Calculated properties

trirutile-type Ta2NiO6, Cd on the Ni site, 1 of 4 replaced by r²SCAN -> energy of substitution 0.04 eV
GaAl3Se6 (#8) by HSE06 -> formation energy -0.93 eV per atom